Simulation summary

## CsCuO (I4/mmm)
r2SCAN meta-GGA results
ΔH_f: -1.07 eV atom⁻¹